Task: estimate the optB88-vdW result for a neutral vacant arsenic site (VAs) in As1 Be1 Li1 (space group P4/nmm) (calculated in a cell of 48 atoms) (remark: doubtful: the moment doesn't fit the electron count, so bands are partly filled on this k-mesh).
Answer: net spin magnetization integrated over the cell 0.706 μ_B and maximum spin magnetic moment on a single atom 0.014 μ_B

Task: estimate the LDA result for bismuth at the tungsten position (BiW) in C1 N1 Nb1 W1 (space group Pmm2) (doped with 12.5% bismuth).
Answer: D(E) averaged from about 0.4 eV below to about 0.4 eV above E_F 0.207 states/eV per atom

Q: What does PW91 give for As1 Se3 Tl3 (space group R3m) (remark: doubtful: it includes the strain energy of another functional's geometry)?
A: The formation enthalpy is -0.31 eV atom⁻¹.

Q: What does PBE give for Sb substituting for Se (site 2 of 7) in W4Se7Te (space group P3m1) (1 in 28) (remark: doubtful: it includes the strain energy of another functional's geometry)?
A: The substitution energy E_sub is 2.15 eV.

Q: What does r2SCAN+rVV10 give for a freestanding sheet of Bi4 Ge1 Sn1 Te8 (space group C2/m) (layer count 1)?
A: The theoretical smallest direct gap is 1.131 eV.

Q: What does PBEsol give for titanium at the rhenium position (TiRe) in Al1 Re2 (space group I4/mmm) (1 in every 18 substituted)?
A: The D(E) averaged from about 0.4 eV below to about 0.4 eV above E_F is 0.442 states/eV per atom.

Q: What does r2SCAN+D3(BJ) give for a sheet of HfPtS2Se2 (space group Pm) (2 layers) (remark: doubtful)?
A: The E_vac − E_CBM is 5.54 eV.

Q: What does PBE give for Ag1 Au4 (space group R-3m)?
A: The V/N is 17.9 Å3/atom.

Task: estimate the PET-OMat-S (machine-learned potential) result for a neutral vacant tantalum site (VTa) in C1 Nb1 Ta1 (space group P3m1) (27-site supercell, all Δμ = 0 relative to the elemental phases).
Answer: ΔE_f 4.33 eV

Q: What does HSE06 give for the (110) facet of Cu4 O1 Se1 (space group P-43m) (film 9.9 angstroms in thickness)?
A: The theoretical E_g is 0.68 eV.

Task: estimate the WC result for lanthanum at the strontium position (LaSr) in In2 P2 Sr1 (space group P6_3/mmc) (1 in every 6 substituted) (remark: doubtful: it includes the strain energy of another functional's geometry).
Answer: substitution energy E_sub 0.33 eV

Task: estimate the PBE+D3(BJ) result for arsenic at the selenium position (AsSe) in a sheet of Ga1 Se1 (doped with 25% arsenic) (remark: doubtful).
Answer: electron work function 5.24 eV

Q: What does optB88-vdW give for Al6As2PSb3 (space group Cm)?
A: The electron band mass is 0.11 m_e.

Task: estimate the r2SCAN result for Li substituting for Au (site 1 of 2) in AuSn2In2 (space group C2) (1 in 6).
Answer: cell parameter a 6.504 Å, lattice parameter b 12.03 Å, c-axis lattice parameter 6.418 Å, ⟨d⟩ from the doped site to its 8 NNs 2.873 Å and ΔV_atom/V_atom -0.026 %

Task: estimate the rSCAN result for the (010) facet of Cu1 Ge2 Ir1 (space group Pnnm) (film 13.1 angstroms in thickness) (remark: doubtful: it includes the strain energy of another functional's geometry).
Answer: surface formation energy 1.22 J m⁻²

Q: What does PBE give for Ti4O5 (space group I4/m)?
A: The D(E) averaged from about 0.2 eV below to about 0.2 eV above E_F is 0.448 states/eV per atom.